DFT results

Task: estimate the transition-state theory on rev-vdW-DF2//r²SCAN+rVV10 result for the reaction O-ZnCl* + H → O-Zn* + HCl (ligand's removal by a hydrogen atom; following O-H* + ZnCl2 → O-ZnCl* + HCl; the grafted Zn is bonded to one O and one OH of the surface) on α-cristobalite SiO2(101) with 4.9 single silanols per nm² (1.63 nm² cell) (remark: not checked against measurements).
Answer: log₁₀ of the rate of crossing the barrier from the gas, per free site, in s⁻¹, at p = 1 Torr and T = 100 °C 3.3, log₁₀ of the rate of crossing the barrier from the gas, per free site, in s⁻¹, at p = 1 Torr and T = 200 °C 3.8, log₁₀ of the rate of crossing the barrier from the gas, per free site, in s⁻¹, at p = 1 Torr and T = 300 °C 4.1 and log₁₀ of the rate of crossing the barrier from the gas, per free site, in s⁻¹, at p = 1 Torr and T = 400 °C 4.3